orthorhombic SnGe2N4 in #74, biaxial ε_∥ = -2%, (001) plane by HSE06@PBE → computed band gap 2.21 eV
tetragonal Ga2SbAs in #115, +1.12% shear deformation between [100] and [001] by PET-MAD-S 1.6 (machine-learned potential) → strain energy E_s 0.575 meV/atom, shearing stress (τ) 0.581 GPa
SnC2O6 in C2 by vdW-DF-cx → electron effective mass 0.70 m_e
monoclinic GaAl5P3Sb3 in #8, -2% [010] uniaxial strain by PET-OMat-S (machine-learned potential) → mean atomic volume 25.1 Å^3/atom
TaOs2Al in Fm-3m by DFT (PBE) → density of states N(E) averaged over approximately E_F ± 0.2 eV 0.050 states/eV per atom
Sr2ZrSnO6 in P4/m by DFT (PBEsol) → electron effective mass 0.44 m_e
orthorhombic dicobalt germanide in #62 by DFT (PBEsol) → mean atomic volume 11.2 Å^3/atom
trigonal PdPt2 in #164 by SevenNet-l3i5 (machine-learned potential) → mean atomic volume 15.6 Å^3/atom
hexagonal rhenium(VI) oxide in #182, biaxial ε_∥ = +3%, (0001) plane by DFT (PBEsol) → lowest q = 0 optical phonon frequency ν_opt (minus sign if imaginary) 206.8 cm⁻¹
Al2BN3, free-standing 2D crystal, +1% equibiaxial in-plane strain by DFT (PBEsol) → ionization energy 5.41 eV
TaVS5 in I4mm, at 3 GPa by PET-OMat-S (machine-learned potential) → mean atomic volume 30.1 Å^3/atom
hexagonal tantalum(III) nitride in #194, biaxial ε_∥ = -4.5%, (0001) plane by optB88-vdW → density of states N(E) averaged over approximately E_F ± 0.2 eV 0.185 states/eV per atom, Fermi-surface average of v_F 6.076 10⁵ m/s, strain energy E_s 114.1 meV/atom, average of the two in-plane principal stresses (tension taken as positive) -41.51 GPa
rhombohedral Ga2PSb in #160, at 8 GPa by DFT-LDA → density of states N(E) averaged over approximately E_F ± 0.2 eV 0.032 states/eV per atom
HfTaC2 in P4/mmm by optB88-vdW → mean atomic volume 11.8 Å^3/atom
monoclinic Au4Ag in #12, +1% [010] uniaxial strain by DFT (PBE) → density of states N(E) averaged over approximately E_F ± 0.2 eV 0.270 states/eV per atom
Mo2TaS5Se, free-standing 2D crystal by DFT (PBEsol) (remark: doubtful: it includes the strain energy of another functional's geometry) → enthalpy of formation -0.96 eV/atom
tetragonal Hg3ZnTe4 in #115, biaxial ε_∥ = +1.2%, (001) plane by Stillinger-Weber (force field) → mean atomic volume 32.6 Å^3/atom
tetragonal CaPbHf2O6 in #123 by MACE-MPA-0 (machine-learned potential) → bulk elastic modulus 170 GPa
monoclinic AlB3Sb4 in #12 by DFT-LDA → density of states N(E) averaged over approximately E_F ± 0.4 eV 0.117 states/eV per atom
In3AlP2As2 in Cm, +2% biaxial strain in the (001) plane by DFT (PBEsol) → electron effective mass 0.04 m_e
Sn2SiGe3N8 in Cm by DFT (PBEsol) → mean atomic volume 10.8 Å^3/atom
rhombohedral Pd2Mn3O8 in #166 by PBE+U → a-axis length 5.888 Å, lattice parameter c 15.80 Å
hexagonal cesium cadmium tribromide in #194, +1.8% shear deformation between [11-20] and [1-100] by DFT (PBEsol) → avg. NN distance r_NN 2.970 Å, smallest first-neighbour distance of bromine 2.764 Å, maximum distance from Br to its first-shell neighbors 2.774 Å
orthorhombic Au4In7Bi in #38, +2.4% biaxial strain in (100), no Poisson relaxation by DFT (PBE) (remark: doubtful) → strain energy E_s 9.598 meV/atom